## Ta diffusion along the (11-21)[1-100] symmetric tilt grain boundary in hcp Ru
r2SCAN results
remark: this method missed its lab check
Arrhenius activation energy for diffusion along [1-100], including any point-defect formation term: 3.27 eV
Arrhenius activation energy for diffusion along [11-2-6], including any point-defect formation term: 3.27 eV
minimum activation energy over directions, referenced to bulk diffusion: -1.82 eV
activation enthalpy of s·δ·Dgb relative to volume diffusion, lowest-energy direction: -2.16 eV